Computed values

According to r2SCAN, cobalt at the symmetric [1-10] tilt boundary Σ3 (112) of fcc iridium (replacing Ir, 5.52 solute atoms per nm²) has a nearest-neighbour Co–Ir spacing (minimum) of 2.61 Å, a closest Co-Co approach of 2.72 Å, a q_Bader(Co solute) of 0.54 e, an additional expansion perpendicular to the boundary plane vs. the clean boundary of -0.11 Å and a Co dopant magnetic moment of 1.93 Bohr magnetons.